Simulation summary

Compound	Space group	Functional	Formation energy [eV per atom]	expt.
BaAl4	I4/mmm	MACE-MPA-0 (machine-learned potential)	-0.24	formation enthalpy = -28 kcal/mol (298 K)
trigonal SnAl<sub>2</sub>C<sub>2</sub>	P-3m1, #164	SevenNet-l3i5 (machine-learned potential)	0.38	-